Calculated properties

PtHg4Cu3 intermetallic (space group Pmmm) by DFT (r2SCAN) => density of electronic states g(E) within roughly 0.4 eV on either side of the Fermi level 0.285 states/eV per atom
VSe2 (vanadium selenide) (space group R3m) by DFT (LDA) (remark: doubtful: it includes the strain energy of another functional's geometry) => formation energy per atom -0.7 eV per atom
Rb2LiAlH6 (rubidium lithium aluminum hydride) (space group Fm-3m), (110) surface plane, 11.3 Å thick film by MACE-MPA-0 (machine-learned potential) => surface energy σ 0.4 J/m²
YNiAl2 intermetallic (space group Cmmm), (100) surface plane, 6.2 Å thick film by DFT (r2SCAN) => average nearest-neighbor distance 2.533 angstrom, film thickness t from the outermost nuclear positions 4.400 angstrom, shortest interatomic distance d_min 2.331 angstrom
TiTa5Al2C4 (titanium tantalum aluminum carbide) (space group P3m1) by DFT (r2SCAN) => density of electronic states g(E) within roughly 0.4 eV on either side of the Fermi level 0.271 states/eV per atom
RhCo4Al5 intermetallic (space group P4/mmm), (110) surface plane, 8.1 Å thick film by r2SCAN+rVV10 (remark: doubtful: it includes the strain energy of another functional's geometry) => surface energy σ 2.6 J/m²
TaW5Mo4 intermetallic (space group P4/mmm), (110) surface plane, 4.5 Å thick film by hybrid DFT (HSE06) => workfunction 4.7 eV
La4Y4Sc intermetallic (space group I4/mmm), (001) surface plane, 5.1 Å thick film by DFT (PBEsol) (remark: doubtful) => density of electronic states g(E) within roughly 0.2 eV on either side of the Fermi level 2.174 states/eV per atom
Nb5Si3 (niobium silicide) (space group Fmmm), substitutional Mg impurity at the Si site (9-fold site), 1 out of 12 by rMS-RPBEl (remark: doubtful: it includes the strain energy of another functional's geometry) => substitution energy 3.5 eV
Mo4NiCuAl10 intermetallic (space group Pmmm) by DFT (r2SCAN) => density of electronic states g(E) within roughly 0.4 eV on either side of the Fermi level 0.422 states/eV per atom
TaNb2AlB8 (tantalum niobium aluminum boride) (space group P6/mmm) by DFT (r2SCAN) => lattice constant a 3.053 angstrom, c 13.47 angstrom
Ni3Sn2Sb (nickel tin antimonide) (space group Cmcm), (110) surface plane, 11.8 Å thick film by r2SCAN+rVV10 => surface energy σ 1.5 J/m²
VNICl3 (space group P-1) by HISS (remark: doubtful) => hole eff. mass (directional harmonic avg.) 1.577 m0
Al5P3AsSb (space group R3m), (11-20) surface plane, 8.0 Å thick film by DFT (PBEsol) => ionization potential (IP) 5.2 eV
Ru4Si3Ge (space group R3) by optB86b-vdW (remark: doubtful: it includes the strain energy of another functional's geometry) => ΔE_mix vs. P213 RuSi and P213 RuGe 11.86 meV atom⁻¹
BaSi4O9 (space group P-6c2), Ir substituting for Si (4-fold site), 1 in 8 by MS1 (remark: doubtful: it includes the strain energy of another functional's geometry) => substitution energy 9.2 eV
MgAu5Cu4 intermetallic (space group P4/mmm) by DFT (PBEsol) => cell volume per atom 15 Å³/atom
MoAs2 (space group C2/m) by DFT (PBEsol) => formation energy per atom -0.3 eV per atom
ZnAl5S8 (zinc aluminum sulfide) (space group F-43m), substitutional P impurity at the S site (next to 3 Al and 1 Zn), 1 out of 32 by PET-MAD-S 1.6 (machine-learned potential) => substitution energy 0.4 eV
Sc2Al3N5 (scandium aluminum nitride) (space group Imm2), neutral vacancy on the N sublattice (next to 3 Al and 1 Sc), 50-atom host supercell by r2SCAN+D3(BJ)-ATM => calculated maximum bandgap in the neighbourhood of the Fermi energy 1.997 eV, calculated E_LUMO − E_HOMO 0.000 eV
MnNi2Al3 intermetallic (space group P4/mmm), (110) surface plane, 5.9 Å thick film by DFT (r2SCAN) => density of electronic states g(E) within roughly 0.2 eV on either side of the Fermi level 0.551 states/eV per atom, spin polarization ratio near the Fermi energy -28.24 %, largest local magnetic moment (spin contribution) 3.562 Bohr magnetons
Ti4RuCoCu2 intermetallic (space group P4mm) by DFT (r2SCAN) (remark: doubtful: it includes the strain energy of another functional's geometry) => formation energy per atom -0.2 eV per atom
MgGa2S2Te2 (space group P1) by MACE-MPA-0 (machine-learned potential) => arithmetic mean of the Voigt and Reuss shear moduli 16.39 GPa, VRH Young's modulus 42.14 GPa, highest Γ-point phonon frequency of the simulation cell 310.9 1/cm, Poisson's ratio (Voigt–Reuss–Hill average) 0.286, vL (polycrystal) 3.668 km/s, speed of sound (shear waves, polycrystal) 2.010 km/s
CuGaSiSe4 (space group I-4), substitutional Zn impurity at the Ga site, 1 out of 5 by mBEEF (remark: doubtful: it includes the strain energy of another functional's geometry) => substitution energy 0.7 eV